DFT results

According to DFT (PBEsol), Zr2SnC MAX phase has a resistivity anisotropy ρ_max/ρ_min of 1.79, an e-ph-limited resistivity at 300 K, minimised over current direction of 14.62 μΩ·cm, a square-wire resistivity ρ (w = 8 nm, T = 300 K) of 27.6 μΩ·cm, a Drude relaxation time at 300 K of 12.8 fs, a plasma frequency (PBEsol) of 4.72 eV and a resistivity due to phonon scattering at 77 K, calculated with Ziman's formula of 2.37 μΩ·cm.

According to DFT (PBEsol), antiperovskite La3InN (space group Pm-3m) has a resistivity anisotropy ρ_max/ρ_min of 1.00, an e-ph-limited resistivity at 300 K, minimised over current direction of 33.31 μΩ·cm, a square-wire resistivity ρ (w = 8 nm, T = 300 K) of 48.7 μΩ·cm, a Drude relaxation time at 300 K of 11.5 fs, a plasma frequency (PBEsol) of 3.57 eV and a resistivity due to phonon scattering at 77 K, calculated with Ziman's formula of 6.02 μΩ·cm.

At the DFT (PBEsol) level, rhombohedral La2CCl (space group R-3m) shows a resistivity anisotropy ρ_max/ρ_min of 4.23, an e-ph-limited resistivity at 300 K, minimised over current direction of 26.70 μΩ·cm, a square-wire resistivity ρ (w = 8 nm, T = 300 K) of 42.1 μΩ·cm, a Drude relaxation time at 300 K of 10.4 fs, a plasma frequency (PBEsol) of 3.63 eV and a resistivity due to phonon scattering at 77 K, calculated with Ziman's formula of 5.26 μΩ·cm.